Calculated properties

crystal  space group  case  theory  remark  result
α-quartz SiO$_{2}$  P3$_{2}$21  V$_{Si}$–V$_{O}$ complex, net spin 1 μB at charge +1 and 0 μB at charge 0  DFT-HSE06  one charge is never the lowest (negative U); from an extrapolated curve; such values missed their lab check  structural relaxation energy of the q = +1 state from the atomic positions of the q = 0 state 1.69 eV; Huang–Rhys factor in charge state +1, starting from the geometry of charge state 0 44
sulfur impurity at the CSL Σ5 (210)[001] symmetric tilt boundary in fcc rhodium  -  one solute atom per 0.81 nm²  DFT-r2SCAN  not checked against measurements; the host has moments that may be an artifact  E$_{seg}$^FS (substitutional site in bulk Rh → most stable site on either fracture surface, negative = bound) -3.79 eV
SiH$_{3}$OH on Si-terminated tetragonal WSi$_{2}$(112)  -  -  rev-vdW-DF2  this method missed its lab check on binding energies  harmonic free energy of adsorption at 10 Pa and 200 °C 0.62 eV; harmonic free energy of adsorption at 10 Pa and 300 °C 0.86 eV; harmonic free energy of adsorption at 10 Pa and 400 °C 1.09 eV
HF adsorbed on Al-terminated RuAl(100)  -  -  detailed balance with unit sticking on RPBE//rev-vdW-DF2  the same calculation in rev-vdW-DF2 missed its lab check on binding energies; some starts fell apart, so it may be short-lived  log10 of the desorption rate constant in s⁻¹ at 200 °C 12.6; log10 of the desorption rate constant in s⁻¹ at 300 °C 12.8; log10 of the desorption rate constant in s⁻¹ at 400 °C 12.9
clean (0001) facet of α-Al$_{2}$O$_{3}$  -  etch step *AlF + HF(g) → *AlF-F + H (on 1 O) (HF splitting its H-F bond; once the site has reacted with 1 HF), 1.37 nm² cell  ωB97M-V//r2SCAN+rVV10  not checked against measurements  energy of adsorption before the reaction step (negative if bound) -0.66 eV; E(product) − E(separated reactants) -0.32 eV; E$_{product}$ − E$_{reactants}$ for the same dissociation (reactants separated, product the lowest in energy found and possibly bonded otherwise than written) -0.70 eV
dissociation of adsorbed MoO$_{2}$ into MoO* and O* on Si-terminated t-MoSi$_{2}$(112) (tetragonal)  -  -  optB88-vdW//rev-vdW-DF2  this method puts whole depositions too far uphill  ΔE$_{rxn}$ (species adsorbed separately) 0.26 eV
Si(110), with one H on each top Si atom  -  etch step (*Si)(*SiH)2SiH + H2O(g) + H2O(g) → (*Si)(*SiH)2Si(OH) + H2(g) + H2O(g) (H2O replacing H, with a second H2O as the proton's relay), 1.25 nm² cell  rev-vdW-DF2//r2SCAN+rVV10  r2SCAN+rVV10 missed its lab check on barriers  barrier height ΔE‡ above the adsorbed pre-reaction complex 1.31 eV; saddle-point energy relative to the separated-reactant asymptote 0.82 eV; E$_{a}$,rev (from adsorbed products) 1.73 eV
Al$_{2}$O$_{3}$/Si(001) stack  -  Si atom (bonded to 4 Si at 2.35 to 2.36 Å; 8.6 Å into the Si from the interface) in a stack  r2SCAN ΔSCF on HSE06 geometries  atoms' shifts narrowly missed their lab check; one small model of the interface; the frozen core made Si's shifts 12% too large in test molecules  core-level shift (CLS) of Si 2p from its mean binding energy at interior sites of the silicon layer 0.01 eV